Calculated properties

compound	symmetry	system	theory	electronic DOS in a window of about ±0.4 eV centered on the Fermi energy [states/eV per atom]
Si<sub>2</sub>GeSn	P3m1, no. 156	bismuth-for-tin substitution, 1/9 substitution	DFT-PBE	0.149
α-W	-	neutral tungsten interstitial, calculated in a cell of 32 atoms	DFT-PBEsol	0.553